[r2SCAN] cubic NbN [Fm-3m, #225], under equibiaxial tensile strain in the (111) plane, relaxed along the normal (remark: in r2SCAN the structure is unstable, or nearly so, even before it's strained): in-plane normal stress along [1-10] at maximum stress (tension positive) = 35.1 GPa, normal stress along the in-plane direction transverse to [1-10] at the highest stress (tensile positive, compressive negative) = 35.1 GPa, shortest Nb–N bond length at peak stress among bonds present in the unstrained crystal = 2.31 Å, longest Nb-N distance at maximum stress among pairs that are neighbours in the undeformed lattice = 2.31 Å
[r2SCAN] ZnO [P63mc], wurtzite structure, in biaxial tension in (0001), equal strains in the plane, free along its normal: in-plane normal stress along [2-1-10] at maximum stress (tension positive) = 10.2 GPa, normal stress along the in-plane direction transverse to [2-1-10] at the highest stress (tensile positive, compressive negative) = 10.2 GPa, shortest Zn–O bond length at peak stress among bonds present in the unstrained crystal = 2.02 Å, longest Zn-O distance at maximum stress among pairs that are neighbours in the undeformed lattice = 2.02 Å